{"formula": "Zr5CoSb3", "sg": "No. 193", "case": "Ir atom occupying a Co lattice site (IrCo), 1 in every 4 substituted", "xc": "r²SCAN", "length of lattice vector a [Å]": 8.649, "lattice constant c [Å]": 5.792, "mean dopant-site bond length (CN = 8) [Å]": 2.727, "volume change per atom [%]": 0.856}
{"formula": "MnCoGa", "sg": "No. 107", "xc": "PBEsol+DMFT", "highest long-lived on-site d-electron moment in the paramagnetic (PM) phase [μB]": 3.005, "largest instantaneous d-shell magnetic moment [μB]": 3.286}
{"formula": "(11-20)-oriented AuSb surface", "sg": "No. 166", "case": "4.1 Å thick film", "xc": "r²SCAN", "average distance from each atom to its closest neighbor [Å]": 2.746, "slab thickness d between the centres of the outermost atoms [Å]": 2.730, "shortest nearest-neighbor distance [Å]": 2.730}
{"formula": "LiGaSi2O6", "sg": "C2/c", "xc": "HSE06", "shortest nearest-neighbor distance [Å]": 1.596}
{"formula": "SrRuNiSi2", "sg": "I-4m2", "case": "(100) surface, 6.0 Å film", "xc": "PBEsol", "density of electronic states g(E) within roughly 0.2 eV on either side of the Fermi level [states/eV per atom]": 0.559}
{"formula": "(1 1 0)-oriented VRh2Ga surface", "sg": "No. 123", "case": "7.9 Å thick film", "xc": "r²SCAN+SOC", "work function Φ [eV]": 4.72}
{"formula": "(1 1 0)-oriented La2BiTe surface", "sg": "No. 141", "case": "9.2 Å thick film", "xc": "WC", "work function Φ [eV]": 3.26}
{"formula": "Ti3Ru", "sg": "No. 123", "case": "Ta atom occupying a Ti lattice site (TaTi) (14-fold site), 1 in every 24 substituted", "xc": "PBEsol", "density of electronic states g(E) within roughly 0.4 eV on either side of the Fermi level [states/eV per atom]": 1.141}
{"formula": "RbHg2InTe4", "sg": "No. 23", "xc": "PBEsol", "length of lattice vector a [Å]": 7.323, "unit-cell parameter b [Å]": 8.790, "lattice constant c [Å]": 9.228}
{"formula": "AgSn2Sb", "sg": "No. 166", "xc": "PBEsol", "c13 [GPa]": 56.88, "c33 [GPa]": 68.57, "c44 [GPa]": 38.16, "νH": 0.382, "polycrystalline P-wave velocity [km s⁻¹]": 3.294, "vt (polycrystal) [km s⁻¹]": 1.440}
{"formula": "(1 0 0)-oriented BeZn3Se4 surface", "sg": "No. 121", "case": "13.8 Å thick film", "xc": "TASK", "CBM depth below vacuum [eV]": 4.22}
{"formula": "(1 1 0)-oriented ZB InP surface", "case": "6.2 Å thick film", "xc": "r²SCAN", "surface formation energy [J/m^2]": 0.77, "experiment": "surface energy 0.86 J/m² (single crystal, (110) face, indentation bend fracture)"}
{"formula": "ScCo2Mg", "sg": "Cmcm", "xc": "PBEsol", "atomic volume [Å3/atom]": 13.8}
{"formula": "(1 1 0)-oriented FeCoNi3 surface", "sg": "No. 63", "case": "13.8 Å thick film", "xc": "PBEsol", "net spin moment [μ_B/atom]": 1.28}
{"formula": "Au7Cu2", "sg": "No. 189", "xc": "PBEsol", "frequency of the lowest Γ-point optical mode (negative values denote imaginary frequencies) [cm-1]": 23.58}
{"formula": "(1 0 1)-oriented MoPt5Cu4 surface", "sg": "No. 123", "case": "10.9 Å thick film", "xc": "r²SCAN", "surface formation energy [J/m^2]": 2.11}
{"formula": "(1 1 0)-oriented NaCaCoH6 surface", "sg": "No. 216", "case": "4.9 Å thick film", "xc": "TASK", "computed energy gap [eV]": 3.11}
{"formula": "BaPbHgO2Br2", "sg": "Cm", "case": "Cu substituting for Hg, 1 in 4", "xc": "r²SCAN", "length of lattice vector a [Å]": 11.95, "unit-cell parameter b [Å]": 4.148, "lattice constant c [Å]": 8.270, "mean dopant-site bond length (CN = 2) [Å]": 1.845, "volume change per atom [%]": -1.573}
{"formula": "(1 0 0)-oriented Al2BP3 surface", "sg": "No. 44", "case": "7.2 Å thick film", "xc": "r²SCAN", "ionization potential (IP) [eV]": 5.77}
{"formula": "SrIrCuZn", "sg": "No. 160", "xc": "PET-MAD-S 1.6 (machine-learned potential)", "atomic volume [Å3/atom]": 21.2}
{"formula": "(1 1 0)-oriented MgZrRhIn surface", "sg": "No. 216", "case": "7.0 Å thick film", "xc": "HSE06", "work function Φ [eV]": 3.85}
{"formula": "α-Sr2VO4", "sg": "I4/mmm", "case": "(001) surface, 12.6 Å film", "xc": "rev-vdW-DF2", "remark": "doubtful: differences from other cells or methods may come from unequal k-meshes, smearings or other settings", "net spin moment [μ_B/atom]": 0.11}
{"formula": "Hf2Zr6CN7", "sg": "No. 2", "xc": "HISS", "density of electronic states g(E) within roughly 0.4 eV on either side of the Fermi level [states/eV per atom]": 0.253}
{"formula": "(1 0 0)-oriented TaGa2Al surface", "sg": "No. 139", "case": "7.6 Å thick film", "xc": "r²SCAN", "average distance from each atom to its closest neighbor [Å]": 2.685, "slab thickness d between the centres of the outermost atoms [Å]": 5.956, "shortest nearest-neighbor distance [Å]": 2.653}